DFT results

monoclinic Sc$_2$HfLa$_6$ in C2/m was studied in HSE06, where its calculated band gap equals 0.0 eV.
trigonal AgLi$_2$F$_3$ in P-3m1 was studied in LDA (remark: doubtful), where its orientationally averaged effective hole mass (harmonic average) equals 2.068 m0.